Calculated properties

TiIrPtZn in I-4m2 was studied in PBEsol + SOC, where its ρ(300 K) equals 10.0 μΩ-cm.
V5RuSi2 in P-4m2 was studied in r²SCAN, where its ρ(300 K) equals 50.0 μΩ-cm.
Within r²SCAN, Ni2Ge in Pnma is found to have a ρ(300 K) of 22.0 μΩ-cm.
Zr6PtSb2 in P-62m was studied in r²SCAN, where its ρ(300 K) equals 48.0 μΩ-cm.